LAK on r²SCAN geometries run on low-density amorphous structure of InGaZnO4 at 4.75 grams per cubic centimetre, Ga atom (bonded to 4 O; 3.24 Å from the defect) at an O vacancy (charge +2; the missing O was bonded to 1 In and 2 Zn; nearest metals In at 2.3 Å, Zn at 2.5 Å, Zn at 2.8 Å, Ga at 3.2 Å and Ga at 3.4 Å) (remark: such values missed their lab check; a learned potential made the glass) finished: gallium-71 quadrupolar coupling C_Q = 22.7 MHz